Within r2SCAN, Ga3Ir2Ca (Cmcm, #63) is found to have a magnitude of e²qQ/h at the Ir site of 399 MHz and a highest pure quadrupole resonance frequency of iridium of 204 MHz.

OsLaGeSi (P21/m, #11) was studied in r2SCAN, where its magnitude of e²qQ/h at the Os site equals 218 MHz and its highest pure quadrupole resonance frequency of osmium equals 116 MHz.

Within r2SCAN, Ir3TaLa2Si4 (P-4m2, #115) is found to have a magnitude of e²qQ/h at the Ta site of 820 MHz and a highest pure quadrupole resonance frequency of tantalum of 176 MHz.

Within r2SCAN, In4Mg4Sr5 (I4/m, #87) is found to have a magnitude of e²qQ/h at the In site of 89.5 MHz and a highest pure quadrupole resonance frequency of indium of 14.6 MHz.

Within r2SCAN, Ca8PdAu2 (C2/m) is found to have a magnitude of e²qQ/h at the Au site of 40.5 MHz and a highest pure quadrupole resonance frequency of gold of 20.4 MHz.

IrNiFe6 (P4/mmm, #123) was studied in r2SCAN, where its magnitude of e²qQ/h at the Ir site equals 50.9 MHz and its highest pure quadrupole resonance frequency of iridium equals 25.5 MHz.

Within r2SCAN, ZnIrKH6 (P312, #149) is found to have a magnitude of e²qQ/h at the Ir site of 71.4 MHz and a highest pure quadrupole resonance frequency of iridium of 35.7 MHz.

Within r2SCAN, AuMgF6 (R-3, #148) is found to have a magnitude of e²qQ/h at the Au site of 393 MHz and a highest pure quadrupole resonance frequency of gold of 197 MHz.